Calculated properties

According to HSE06, a neutral Cl-on-Tl antisite in TlO3Cl (R3m) (35-atom cell, from the pure elements) (remark: doubtful: it includes the strain energy of another functional's geometry) has a formation energy of 4.81 eV.

According to vdW-DF2, a neutral missing N atom (V_N) (site 1 of 2) in Al₃NAsSb (Cm) (36-atom simulation cell, with respect to the elemental phases) (remark: doubtful: it includes the strain energy of another functional's geometry) has a formation energy of 2.05 eV.

According to PBEsol, a neutral B interstitial in SrMg6Al2 (P4/mmm) (72-atom cell, from the pure elements) has a formation energy of 1.14 eV.

At the MS0 level, a neutral Fe-on-Ca antisite (Fe_Ca) in Ca₆FeN₅ (P6₃/mcm) (24-atom simulation cell, with respect to the elemental phases) (remark: doubtful: it includes the strain energy of another functional's geometry) shows a formation energy of 1.74 eV.

At the MACE-MPA-0 (machine-learned potential) level, a neutral missing Cu atom (V_Cu) (site 2 of 2) in MgCu₂P₂O₈ (P1) (26-atom simulation cell, with respect to the elemental phases) shows a formation energy of 2.62 eV.

According to LDA, a neutral missing Cd atom (V_Cd) (site 4 of 5) in Cd₅HgSeTe₅ (P3m1) (36-atom simulation cell, with respect to the elemental phases) (remark: doubtful: it includes the strain energy of another functional's geometry) has a formation energy of 2.66 eV.

According to HSE06, a neutral In vacancy (site 2 of 2) in In2S3 (Fddd) (40-atom cell, S-rich) (remark: doubtful: it includes the strain energy of another functional's geometry) has a formation energy of 4.62 eV.

At the SevenNet-l3i5 (machine-learned potential) level, a neutral S-on-Te antisite (S_Te) in MoVS₃Te (P6̄m2) (36-atom simulation cell, with respect to the elemental phases) (remark: doubtful: it includes the strain energy of another functional's geometry) shows a formation energy of -1.32 eV.

At the PET-OMat-S (machine-learned potential) level, a neutral Pt vacancy in Cs2PtSSe (Imm2) (35-atom cell, from the pure elements) shows a formation energy of 2.00 eV.

According to HSE06, a neutral missing Ni atom (V_Ni) in AgCuNiSn (R3̄m) (32-atom simulation cell, with respect to the elemental phases) (remark: doubtful: it includes the strain energy of another functional's geometry) has a formation energy of 0.08 eV.

At the r²SCAN level, a neutral missing Nb atom (Va_Nb) (site 2 of 2) in Nb₂WVS₈ (Pmm2) (24-atom simulation cell, with respect to the elemental phases) (remark: doubtful: it includes the strain energy of another functional's geometry) shows a formation energy of 5.02 eV.

At the PBEsol level, a neutral missing In atom (V_In) (next to 1 Al, 4 In and 7 Mg) in Mg₅In₆Al (Immm) (36-atom simulation cell, with respect to the elemental phases) shows a formation energy of 0.81 eV.

According to PBEsol, a neutral missing Ru atom (V_Ru) in RuCu₅ (C2/m) (Ru-rich environment, 30 atoms per supercell) has a formation energy of 0.96 eV.

According to PBEsol, a neutral missing P atom (V_P) (next to 2 Nb and 4 Ta) in Ta₃Nb₃AsP₅ (Cm) (36-atom simulation cell, with respect to the elemental phases) (remark: doubtful) has a formation energy of 4.47 eV.

At the PET-OMat-S (machine-learned potential) level, a neutral missing Gd atom (V_Gd) in hexagonal GdH₃ (P3̄c1) (Gd-rich environment, 24 atoms per supercell) shows a formation energy of 6.61 eV.

At the HSE06+D3(BJ) level, neutral interstitial S (Sᵢ) in ordered MoS₁.₂₅Te₀.₇₅ (Pm) (24-atom simulation cell, with respect to the elemental phases) (remark: doubtful: it includes the strain energy of another functional's geometry) shows a formation energy of 0.36 eV.

According to r2SCAN+SOC, a neutral Ne interstitial defect (Neᵢ) in La₂HfZrPt₂ (C2/c) (24-atom simulation cell, with respect to the elemental phases) (remark: doubtful: it includes the strain energy of another functional's geometry) has a formation energy of 1.85 eV.

At the MS2 level, a neutral missing F atom (V_F) in LiF₂H (R3̄m) (32-atom simulation cell, with respect to the elemental phases) (remark: doubtful: it includes the strain energy of another functional's geometry) shows a formation energy of 5.90 eV.

At the r2SCAN+rVV10 level, a neutral Al vacancy (site 2 of 2) in Ga4Al3As7 (C2) (56-atom cell, from the pure elements) (remark: doubtful: it includes the strain energy of another functional's geometry) shows a formation energy of 4.37 eV.

According to LDA, neutral interstitial P (Pᵢ) in InGaAl₂P₄ (I4̄) (32-atom simulation cell, with respect to the elemental phases) (remark: doubtful: it includes the strain energy of another functional's geometry) has a formation energy of 2.93 eV.

According to PBEsol, a neutral missing Ir atom (V_Ir) in TiIrO₄ (Pmn2₁) (48-atom simulation cell, with respect to the elemental phases) has a formation energy of 2.54 eV.

At the HSE06 level, a neutral missing Mg atom (V_Mg) in Mg₂RuPt₉ (P4/mmm) (24-atom simulation cell, with respect to the elemental phases) (remark: doubtful: it includes the strain energy of another functional's geometry) shows a formation energy of 3.66 eV.

At the HSE06 level, a neutral Mg vacancy in MgScAu2 (Fm-3m) (64-atom cell, from the pure elements) (remark: doubtful: it includes the strain energy of another functional's geometry) shows a formation energy of 2.02 eV.

At the optB88-vdW level, a neutral La-on-Sb antisite (La_Sb) in La₄GaSb (C2/c) (24-atom simulation cell, with respect to the elemental phases) (remark: doubtful: it includes the strain energy of another functional's geometry) shows a formation energy of 3.09 eV.

At the PBEsol level, a neutral O vacancy (next to 1 Co) in Sr2LaCoMnO7 (I4mm) (48-atom cell, from the pure elements) shows a formation energy of 3.75 eV.

At the PBEsol level, a neutral N interstitial defect (Nᵢ) in TiMoAl₆ (P4/mmm) (32-atom simulation cell, with respect to the elemental phases) shows a formation energy of -0.33 eV.

At the PBEsol level, a neutral missing Ni atom (V_Ni) (site 2 of 4) in Mg₃HfNi₈ (Cm) (36-atom simulation cell, with respect to the elemental phases) shows a formation energy of 1.64 eV.

According to r2SCAN+SOC, a neutral missing Ti atom (V_Ti) in Ta₂TiC₂Si (I4mm) (30-atom simulation cell, with respect to the elemental phases) has a formation energy of 6.46 eV.

According to PBEsol, a neutral H interstitial defect (Hᵢ) in BaZrGeO₅ (C2/c) (32-atom simulation cell, with respect to the elemental phases) has a formation energy of 1.55 eV.

According to PBEsol, a neutral Rh vacancy in TiRh2Al8 (Immm) (33-atom cell, from the pure elements) has a formation energy of 3.53 eV.

At the WC level, a neutral Bi-on-La antisite (Bi_La) (site 1 of 3) in La₇Bi₃N₂ (I4/mmm) (24-atom simulation cell, with respect to the elemental phases) (remark: doubtful: it includes the strain energy of another functional's geometry) shows a formation energy of 0.54 eV.

According to optB88-vdW, a neutral missing W atom (Va_W) in NbVW (Imma) (36-atom simulation cell, with respect to the elemental phases) (remark: doubtful: it includes the strain energy of another functional's geometry) has a formation energy of 3.27 eV.